beta-Ga2O3 (C2/m), vacancy of Ga, charge +1, spin 1, on the Ga site with 4 O at a mean 1.84 Å, about C1 symmetry, nucleus: Ga with 6 O at 1.91 to 2.17 Å, 4.48 Å from the atom with the most spin by HSE06 hybrid DFT (remark: a lower, rearranged state exists; the state is in doubt; the isotropic part lacks core polarization) → smallest-magnitude principal value of the ⁶⁹Ga hyperfine tensor -9.38 MHz, ⁶⁹Ga principal hyperfine coupling constant (second largest in magnitude) -11.3 MHz, gallium-69 hyperfine parameter along the principal axis of strongest coupling -11.4 MHz
IGZO (InGaZnO4) (P2/m, monoclinic), Fe atom occupying a Ga lattice site, Ga and Zn ordered in rows, charge +1, spin 2, about Cs symmetry, nucleus: Ga with 4 O at 1.87 to 1.91 Å, 3.1 Å from the atom with the most spin by HSE06 hybrid DFT (remark: the isotropic part lacks core polarization) → smallest-magnitude principal value of the ⁶⁹Ga hyperfine tensor 6.80 MHz, ⁶⁹Ga principal hyperfine coupling constant (second largest in magnitude) 6.93 MHz, gallium-69 hyperfine parameter along the principal axis of strongest coupling 9.72 MHz
wurtzite GaN (P63mc), Al on Ga's site next to a vacancy of Ga, charge -1, spin 1, about C1 symmetry, nucleus: Ga with 4 N at 1.92 to 1.96 Å, 1.92 Å from the atom with the most spin, the highest in isotropic coupling's size of 3 such by HSE06 hybrid DFT (remark: the isotropic part lacks core polarization) → smallest-magnitude principal value of the ⁶⁹Ga hyperfine tensor -50.4 MHz, ⁶⁹Ga principal hyperfine coupling constant (second largest in magnitude) -51.6 MHz, gallium-69 hyperfine parameter along the principal axis of strongest coupling -52.3 MHz